First-principles data

Formula; Symmetry; System; Method; Remark; Substitutional energy [eV]
α-cristobalite germanium dioxide; No. 92; F_{O} defect, substituted fraction x = 1/16; SevenNet-0 (machine-learned potential); -; 0.58
gadolinium cobalt boride (GdCo3B2); No. 191; C_{B} defect, substituted fraction x = 1/12; LDA; -; 0.90
MoPt2Si3; Pmc21; As substituting for Si (next to 1 Mo, 5 Pt and 2 Si), 1 in 12; GGA-PBE; doubtful: it includes the strain energy of another functional's geometry; 1.05
ordered W0.5Mo0.5Se2; No. 187; Ta_{W} defect, substituted fraction x = 1/4; PET-OMat-S+D3(BJ) (machine-learned potential); -; -0.86
Li-Pd-Sn compound LiPd2Sn; No. 225; Fe_{Pd} defect, substituted fraction x = 1/16; AM05; doubtful: it includes the strain energy of another functional's geometry; 1.77
Be4ReGa; F-43m; Cd substituting for Ga, 1 in 4; GGA-PBE; doubtful: it includes the strain energy of another functional's geometry; 1.25
ordered LaSe0.75S0.25; No. 221; Cl_{S} defect, substituted fraction x = 1/4; PBE+D3; doubtful: it includes the strain energy of another functional's geometry; 0.89
4H-silicon carbide; No. 186; Al_{Si} defect (site 2 of 2), substituted fraction x = 1/16; r²SCAN; -; 1.71
MgScGaSnN4; No. 6; Si_{N} defect (next to 1 Ga, 2 Mg and 1 Sn), +3.6% biaxial strain in the (100) plane (indexed on the ordered cell), 1 in 16; r²SCAN; doubtful: it includes the strain energy of another functional's geometry; 4.34
zinc cobalt sulfide (ZnCo2S4); No. 141; Al_{Zn} defect, substituted fraction x = 1/4; GGA-PBEsol; -; -0.39
cadmium aluminum gallium sulfide (CdAlGaS4); No. 3; Hg_{Cd} defect (site 2 of 2), substituted fraction x = 1/4; WC; doubtful: it includes the strain energy of another functional's geometry; 0.63
Pt-Au compound Pt5Au3; No. 139; Ag_{Au} defect (next to 4 Au and 8 Pt), substituted fraction x = 1/12; PW91; doubtful: it includes the strain energy of another functional's geometry; -0.22
TaW3Se4Te4; No. 156; Sb_{Te} defect (site 2 of 4), substituted fraction x = 1/12; r2SCAN+rVV10; -; 1.26
hafnium cobalt silicide (HfCoSi); No. 216; Zr_{Hf} defect, substituted fraction x = 1/8; PET-OMat-S (machine-learned potential); -; -0.02
Sn3Si3CGe5; No. 156; Sb_{Ge} defect (site 3 of 5), substituted fraction x = 1/15; GGA-PBEsol; -; 0.86
ordered AlP0.25As0.75; No. 38; Sn_{Al} defect (next to 2 As and 2 P), substituted fraction x = 1/32; r2SCAN+D3(BJ); doubtful; 2.07
potassium lutetium sulfide; No. 12; P_{S} defect, -1.5% (10-10) epitaxial strain, dopant fraction 1/18; SevenNet-l3i5 (machine-learned potential); -; 2.71
Li6CdZn; R-3m; Au substituting for Li (next to 1 Cd, 10 Li and 3 Zn), 1 in 24; LAK; doubtful: it includes the strain energy of another functional's geometry; -1.08
ordered Ge0.5Si0.5O2; No. 113; Ga_{Ge} defect, substituted fraction x = 1/4; PBE+D3(BJ); doubtful: it includes the strain energy of another functional's geometry; 1.25
Pd-Ni compound PdNi2; No. 139; Zn_{Ni} defect, substituted fraction x = 1/18; GGA-PBE; -; -0.78
cesium tellurium iodide; No. 225; Se_{Te} defect, substituted fraction x = 1/4; optB88-vdW; -; 0.68
AlGaO3; P-1; In substituting for Al, 1 in 6; PW91; doubtful: it includes the strain energy of another functional's geometry; 4.43
zincblende cadmium oxide; -; In_{Cd} defect, substituted fraction x = 1/16; r²SCAN; doubtful: it includes the strain energy of another functional's geometry; -1.49
Na3SbSeS3; R3m; Sn substituting for Sb, 1 in 4; MACE-MPA-0 (machine-learned potential); -; -0.25
Si8C5Ge3; No. 81; N_{C} defect (site 4 of 4), substituted fraction x = 1/10; TPSS; doubtful: it includes the strain energy of another functional's geometry; -0.09
Ga2SeS; P63mc; P substituting for S, under -1.5% of biaxial strain in the (0001) plane, 1 in 8; PBE+D3(BJ); -; 1.83
ordered ZnSn0.5Ge0.5O3; No. 146; F_{O} defect (4-fold site), substituted fraction x = 1/24; r²SCAN; doubtful: it includes the strain energy of another functional's geometry; 0.54
tantalum molybdenum selenide (TaMoSe4); No. 187; P_{Se} defect (next to 3 Mo), substituted fraction x = 1/16; rev-vdW-DF2; -; 1.20
bütschliite K2CaC2O6; -; Sr_{K} defect, substituted fraction x = 1/8; GGA-PBEsol; doubtful: it includes the strain energy of another functional's geometry; 0.86
barium thorium bromide (BaThBr6); No. 51; La_{Th} defect, substituted fraction x = 1/4; r²SCAN; doubtful: it includes the strain energy of another functional's geometry; 1.16
In7As4Sb3; No. 1; Sn_{In} defect (site 2 of 4), substituted fraction x = 1/14; PET-MAD-S 1.6 (machine-learned potential); -; 0.55
vanadium molybdenum nitride (VMoN2); No. 194; Co_{V} defect, substituted fraction x = 1/8; GGA-PBE; -; 3.93